Relaxed structures from a DFT study of the aqueous equilibrium [Co(SO4)(H2O)5]⁺ ⇌ [Co(SO4)(OH)(H2O)4] + H⁺; ligand, in any protonation state: sulfate

They can include metastable forms and fragments. Learned potentials proposed many of the starting structures.

A dissolved species (1 Co, 9 H, 9 O and 1 S atoms, singlet), relaxed in B3LYP-D4 in a continuum of water:
20
pbc="F F F"
Co 0.275 0.473 -0.205
O -1.246 -0.141 0.762
S -1.612 -1.63 0.954
O -0.495 -2.264 1.693
O -2.862 -1.659 1.695
O -1.734 -2.224 -0.399
O -0.737 1.798 -0.988
O -0.062 -0.701 -1.693
O 1.471 -0.866 0.635
O 1.819 1.165 -1.179
O 0.679 1.669 1.27
H -1.661 1.615 -0.757
H -0.738 -1.381 -1.388
H -0.503 -0.17 -2.381
H 0.901 -1.53 1.118
H 1.978 -1.37 -0.023
H 1.529 1.873 -1.783
H 2.473 1.579 -0.588
H 0.139 2.471 1.138
H 0.386 1.293 2.12

A dissolved species (1 Co, 7 H, 8 O and 1 S atoms, singlet), relaxed in B3LYP-D4 in a continuum of water:
17
pbc="F F F"
Co 0.093 -0.128 0.164
O -0.97 -0.794 -1.294
S -2.065 0.281 -1.153
O -1.415 1.042 0.025
O -2.133 1.116 -2.335
O -3.33 -0.302 -0.76
O -0.712 -1.21 1.417
O 1.493 -1.48 0.032
O 1.182 0.985 -1.086
O 0.955 0.829 1.625
H -1.6 -0.865 1.597
H 0.917 1.921 -1.099
H 0.768 0.333 2.443
H 1.364 -2.156 0.721
H 1.926 0.877 1.554
H 1.132 0.685 -2.011
H 2.395 -1.135 0.161

A dissolved species (1 Co, 9 H, 9 O and 1 S atoms, singlet), relaxed in B3LYP-D4 in a continuum of water:
20
pbc="F F F"
Co -0.085 -0.489 -0.348
O 1.263 0.749 0.176
S 1.04 1.89 1.193
O 0.693 1.262 2.488
O -0.098 2.699 0.693
O 2.281 2.645 1.25
O 1.182 -1.92 0.008
O -1.377 0.894 -0.687
O -0.76 -0.706 1.504
O 0.496 -0.401 -2.094
O -1.359 -1.846 -0.937
H 1.608 -2.141 -0.841
H 1.902 -1.588 0.575
H -1.342 1.082 -1.642
H -1.042 1.723 -0.225
H -1.714 -0.536 1.581
H -0.311 -0.027 2.084
H 1.205 0.26 -2.119
H -2.285 -1.605 -0.754
H -1.299 -1.941 -1.905

A dissolved species (1 Co, 9 H, 9 O and 1 S atoms, singlet), relaxed in B3LYP-D4 in a continuum of water:
20
pbc="F F F"
Co 0.254 0.485 -0.069
O -1.416 -1.979 1.607
S -1.93 -1.617 0.266
O -1.544 -0.145 0.008
O -1.258 -2.43 -0.777
O -3.38 -1.688 0.184
O -0.273 1.875 1.188
O 2.045 1.254 -0.142
O 0.785 -0.905 -1.283
O 0.829 -0.601 1.486
O -0.196 1.586 -1.475
H 0.485 2.224 1.691
H -0.611 2.626 0.667
H 2.083 1.899 -0.872
H 2.736 0.596 -0.338
H 0.748 -0.53 -2.182
H 0.075 -1.619 -1.245
H 1.593 -1.168 1.289
H 0.08 -1.219 1.723
H -1.104 1.356 -1.727

A dissolved species (1 Co, 9 H, 9 O and 1 S atoms, singlet), relaxed in B3LYP-D4 in a continuum of water:
20
pbc="F F F"
Co 0.382 -0.441 -0.071
O -1.241 -0.376 0.928
S -2.11 0.889 1.093
O -1.253 1.924 1.722
O -3.238 0.513 1.93
O -2.525 1.32 -0.262
O -0.314 -2.041 -0.93
O -0.371 0.598 -1.582
O 1.054 1.144 0.802
O 2.04 -0.634 -1.077
O 1.131 -1.525 1.219
H 2.755 -0.904 -0.472
H 1.446 1.776 0.175
H -0.087 -2.784 -0.34
H 0.636 -1.367 2.039
H 0.177 1.356 -1.848
H 0.145 -2.226 -1.769
H 0.27 1.614 1.226
H -1.244 0.98 -1.276
H 2.347 0.185 -1.507

A dissolved species (1 Co, 7 H, 8 O and 1 S atoms, singlet), relaxed in B3LYP-D4 in a continuum of water:
17
pbc="F F F"
Co 0.043 0.092 -0.175
O -1.626 -0.637 -0.785
S -1.979 -1.337 0.547
O -0.733 -0.917 1.333
O -2.035 -2.777 0.372
O -3.184 -0.77 1.122
O 0.464 0.926 -1.771
O 0.952 -1.503 -0.784
O -0.879 1.693 0.4
O 1.658 0.673 0.754
H 1.317 1.377 -1.675
H 1.507 -1.929 -0.106
H 1.546 -1.271 -1.521
H -0.612 2.433 -0.174
H -0.679 1.965 1.313
H 1.761 1.641 0.798
H 2.481 0.341 0.354

A dissolved species (1 Co, 9 H, 9 O and 1 S atoms, singlet), relaxed in B3LYP-D4 in a continuum of water:
20
pbc="F F F"
Co 0.27 0.502 -0.21
O -1.092 -0.893 -0.069
S -1.037 -2.016 0.973
O -2.189 -2.88 0.763
O 0.251 -2.73 0.771
O -1.051 -1.369 2.31
O 0.393 0.721 1.702
O 1.426 1.917 -0.491
O -1.186 1.778 -0.26
O 0.214 0.219 -2.123
O 1.721 -0.759 -0.089
H -2.019 1.364 -0.548
H -0.179 0.015 2.136
H 0.395 1.046 -2.605
H 2.302 1.649 -0.173
H 2.097 -0.923 -0.972
H 0.029 1.583 1.97
H -0.653 -0.103 -2.429
H -1.014 2.514 -0.874
H 1.324 -1.635 0.217

A dissolved species (1 Co, 9 H, 9 O and 1 S atoms, singlet), relaxed in B3LYP-D4 in a continuum of water:
20
pbc="F F F"
Co 0.306 0.312 -0.201
O 0.567 -1.28 0.834
S -0.576 -2.183 1.336
O -1.399 -1.381 2.271
O 0.045 -3.329 1.981
O -1.382 -2.565 0.148
O 1.795 -0.187 -1.173
O 1.44 1.249 1.068
O -1.244 0.866 0.904
O -0.835 -0.595 -1.449
O 0.055 1.954 -1.221
H 1.983 0.512 -1.819
H -0.16 1.795 -2.157
H -2.041 1.033 0.373
H 2.346 1.292 0.71
H -0.262 -0.904 -2.174
H -1.476 0.129 1.538
H 1.169 2.169 1.237
H 0.831 2.544 -1.224
H -1.164 -1.429 -0.984

A dissolved species (1 Co, 9 H, 9 O and 1 S atoms, quintet), relaxed in B3LYP-D4 in a continuum of water:
20
pbc="F F F"
Co 0.645 0.237 0.195
O -0.315 -1.203 1.159
S -1.835 -1.399 1.287
O -2.34 -1.647 -0.086
O -2.063 -2.532 2.175
O -2.4 -0.141 1.828
O 1.745 0.89 1.463
O 1.507 1.542 -1.27
O 1.949 -1.292 -0.418
O -0.545 -0.273 -1.486
O -0.846 1.653 0.633
H -1.562 1.156 1.117
H 2.442 1.733 -1.083
H 1.885 1.852 1.516
H 2.165 -1.29 -1.366
H -0.935 0.485 -1.953
H 1.584 -2.175 -0.233
H 1.496 1.184 -2.174
H -1.265 2.034 -0.155
H -1.312 -0.814 -1.147

A dissolved species (1 Co, 7 H, 8 O and 1 S atoms, quintet), relaxed in B3LYP-D4 in a continuum of water:
17
pbc="F F F"
Co -0.496 0.077 0.075
O 0.646 1.695 0.85
S 1.976 0.981 0.681
O 1.469 -0.353 0.099
O 2.827 1.66 -0.284
O 2.622 0.748 1.964
O -0.086 0.651 -1.968
O -0.831 -0.584 2.021
O -0.831 -1.922 -0.503
O -2.121 0.814 -0.096
H 0.663 0.154 -2.336
H -0.831 0.475 -2.566
H -0.471 -0.028 2.732
H -0.542 -1.492 2.213
H -1.588 -2.021 -1.105
H -0.074 -2.305 -0.978
H -2.331 1.45 -0.801

A dissolved species (1 Co, 5 H, 7 O and 1 S atoms, quintet), relaxed in B3LYP-D4 in a continuum of water:
14
pbc="F F F"
Co -0.376 0.237 0.112
O 1.539 0.571 -0.241
S 2.091 -0.241 0.957
O 0.757 -0.801 1.458
O 2.962 -1.3 0.487
O 2.693 0.645 1.934
O -1.648 -1.337 0.059
O -0.702 0.421 -1.901
O -1.251 1.545 0.925
H -1.905 -1.702 -0.805
H -1.43 -2.093 0.63
H -0.237 1.155 -2.339
H -1.626 0.459 -2.203
H -0.867 2.441 0.927

A dissolved species (1 Co, 7 H, 8 O and 1 S atoms, quintet), relaxed in B3LYP-D4 in a continuum of water:
17
pbc="F F F"
Co 0.093 -0.105 -0.326
O 1.835 0.385 0.612
S 1.942 -0.913 1.422
O 0.633 -1.58 0.986
O 1.924 -0.63 2.848
O 3.09 -1.696 0.995
O 0.69 -0.749 -1.893
O -1.863 -0.853 -0.617
O -0.987 0.836 1.291
O -0.235 1.841 -1.089
H 0.126 1.97 -1.982
H -2.53 -0.176 -0.823
H -1.285 0.211 1.973
H 0.135 -0.644 -2.685
H -0.475 1.512 1.765
H -1.171 2.098 -1.145
H -1.922 -1.508 -1.332

A dissolved species (1 Co, 7 H, 8 O and 1 S atoms, quintet), relaxed in B3LYP-D4 in a continuum of water:
17
pbc="F F F"
Co -0.512 0.006 -0.072
O 0.55 1.746 0.685
S 1.893 1.052 0.64
O 1.45 -0.326 0.099
O 2.797 1.686 -0.309
O 2.464 0.897 1.97
O -0.092 0.556 -2.094
O -0.782 -0.796 1.886
O -0.961 -1.871 -0.749
O -2.075 0.88 -0.051
H 0.613 0.022 -2.499
H -0.858 0.468 -2.685
H -0.951 -0.107 2.55
H -0.008 -1.285 2.215
H -0.568 -2.145 -1.595
H -0.843 -2.614 -0.132
H -2.116 1.832 0.142

A dissolved species (1 Co, 7 H, 8 O and 1 S atoms, quintet), relaxed in B3LYP-D4 in a continuum of water:
17
pbc="F F F"
Co -0.44 -0.012 -0.061
O 0.564 1.755 0.721
S 1.918 1.081 0.729
O 1.515 -0.31 0.19
O 2.846 1.717 -0.195
O 2.446 0.949 2.08
O 0.088 0.499 -2.073
O -0.822 -0.769 1.884
O -0.791 -1.927 -0.702
O -2.009 0.848 -0.17
H 0.817 -0.042 -2.419
H -0.641 0.391 -2.707
H -0.854 -0.078 2.566
H -0.158 -1.408 2.194
H -1.435 -2.46 -0.204
H -0.991 -2.053 -1.645
H -2.052 1.819 -0.187

A dissolved species with 12 outer waters (1 Co, 33 H, 21 O and 1 S atoms, singlet), relaxed in B3LYP-D4 in a continuum of water:
56
pbc="F F F"
Co 1.059 -0.572 0.224
O -0.485 -1.058 1.262
S -0.578 -2.301 2.17
O 0.393 -2.106 3.272
O -1.956 -2.355 2.648
O -0.21 -3.473 1.353
O -0.083 0.214 -1.025
O 1.034 -2.283 -0.674
O 2.349 -1.267 1.542
O 2.591 -0.096 -0.863
O 1.146 1.105 1.188
H -0.88 -0.348 -1.125
H 0.578 -2.91 -0.051
H 0.501 -2.309 -1.535
H 1.886 -1.645 2.325
H 2.897 -2.001 1.144
H 2.326 -0.125 -1.816
H 2.869 0.859 -0.703
H 0.385 1.652 0.93
H 1.043 0.95 2.194
O -2.292 1.053 1.571
H -2.095 1.667 0.828
H -1.608 0.353 1.485
O 3.57 -3.236 0.223
H 2.883 -3.129 -0.463
H 4.402 -2.99 -0.21
O -1.534 2.389 -0.746
H -1.029 3.212 -0.82
H -0.878 1.638 -0.862
O 3.163 2.449 -0.441
H 2.558 2.827 -1.126
H 2.641 2.47 0.38
O 0.85 0.672 3.722
H 0.647 -0.287 3.74
H -0.006 1.124 3.935
O -3.797 -1.231 0.774
H -3.512 -0.321 1.003
H -3.263 -1.775 1.389
O -2.516 -1.16 -1.706
H -2.86 -0.311 -2.07
H -2.976 -1.278 -0.841
O -3.334 1.358 -2.558
H -2.702 1.859 -1.988
H -3.078 1.572 -3.468
O -0.353 -2.396 -2.894
H 0.094 -1.661 -3.36
H -1.193 -2.003 -2.555
O -1.571 1.905 4.06
H -1.498 2.87 4.092
H -1.893 1.696 3.146
O 1.241 -0.066 -3.258
H 1.298 0.726 -3.811
H 0.626 0.162 -2.496
O 1.434 3.226 -2.429
H 1.012 4.096 -2.353
H 0.704 2.591 -2.353
